DFT results

Calculations on neutral niobium on the palladium site (Nb_Pd) in intermetallic Zr2NbPd (P4/mmm, tetragonal) (32-atom cell) with r²SCAN yield an average DOS within approximately ±0.4 eV of the Fermi level of 0.963 states/eV per atom.

Calculations on MoReS3Te (Pm, monoclinic) with r²SCAN+D3(BJ) yield an average DOS within approximately ±0.4 eV of the Fermi level of 0.568 states/eV per atom.